Calculated properties

With r²SCAN+rVV10, we obtain for an O atom (in CO; bonded to C, and to 2 Mo of the surface) of the adsorbed product of the step CoCp(CO)2 → Co(C5H5)(CO)* + CO* on bare (110)-oriented molybdenum surface (coverage = 0.89/nm2) (remark: the product may have lower forms) a length of the O–C bond of 1.28 Å, a minimum adsorbate–substrate bond length d(O–Mo) of 2.29 Å, a longest adsorbate–surface O–Mo bond of 2.35 Å and a height relative to the topmost heavy atom of the surface before adsorption of 1.9 Å.